freestanding Hf0.5Zr0.5O2 membrane with (100) faces and 8 cation layers, derived from the tetragonal P42/nmc polymorph, indexed on a 3.6 × 3.6 × 5.2 Å cell, Hf and Zr in alternate planes, with 3 HF taken up on each face per 37 Å² cell by one-shot HSE06 on r2SCAN+rVV10 orbitals and geometries (remark: not checked against measurements; the bare film is only metastable; it may have no barrier to the lower form; sensitive to the arrangement of H; only metastable) -> ionization energy shift with respect to the bare film (referenced to the bulk band edge, average of both faces) 0.41 eV
freestanding HfO2 membrane with (112) faces and 8 cation layers, derived from the tetragonal P42/nmc polymorph, indexed on a 3.6 × 3.6 × 5.2 Å cell, with 4 H2O taken up on each face per 36 Å² cell by one-shot HSE06 on r2SCAN+rVV10 orbitals and geometries (remark: not checked against measurements; the bare film is only metastable; it may have no barrier to the lower form; sensitive to the arrangement of H; only metastable) -> ionization energy shift with respect to the bare film (referenced to the bulk band edge, average of both faces) 0.00 eV
a free-standing (111) film of 5 cation layers cut from non-polar orthorhombic (Pbcn) ZrO2, indexed on a 5.0 × 5.6 × 5.2 Å cell, with 1 HF taken up on each face per 48 Å² cell by one-shot HSE06 on r2SCAN+rVV10 orbitals and geometries (remark: not checked against measurements; the Pbcn crystal isn't quite a minimum; the bare film is only metastable; it may have no barrier to the lower form; sensitive to the arrangement of H; only metastable) -> ionization energy shift with respect to the bare film (referenced to the bulk band edge, average of both faces) 0.05 eV
free-standing (10-11) film of 6 cation layers cut from hexagonal (P-3m1) La2O3, indexed on a 3.9 × 3.9 × 6.1 Å cell, 2×1 cell, with 3 H2O taken up on each face per 55 Å² cell by one-shot HSE06 on r2SCAN+rVV10 orbitals and geometries (remark: not checked against measurements; sensitive to the arrangement of H) -> ionization energy shift with respect to the bare film (referenced to the bulk band edge, average of both faces) 3.01 eV